Simulation summary

Crystal  Space group  System  Method  Lowest optical phonon at the zone centre (negative if imaginary) [cm⁻¹]
Hf2MnSe3S3  Cm  -  rVV10  45.43
CuY2PSe2  I-4m2  -  SevenNet-0 (machine-learned potential)  31.85
InSbF6  C2/m  -  PET-MAD-S 1.6 (machine-learned potential)  -40.77
Mg4TiSnO8  P-1  -  rigid-ion Morse (force field)  58.38
C6H14O5  C2  at 6 GPa  rVV10  70.37
CoNi2Ga  P4/mmm  -1% (001) biaxial strain  PBEsol  161.7
Ga4AlInN6  Cmmm  -  HSE06  128.7
LiHg2TlSe4  I-42m  -  PBEsol  25.31
Ag5Pd3  P2/m  -  MACE-MPA-0 (machine-learned potential)  73.87
AuPd4In  Cmmm  -  PBEsol  102.3
V2RhCo  P4/mmm  -  HSE06  100.5
Zr2Ni3Cu3  R32  -  EAM (force field)  62.22
Ga3Sn2  R-3m  -  PBEsol  75.81
CoSnTe  P21/c  -  SevenNet-l3i5 (machine-learned potential)  53.99
AgSbS16F6  C2/c  at 1.5 GPa  rVV10  26.10
IrNi4Ag  P3m1  -  PBEsol  47.44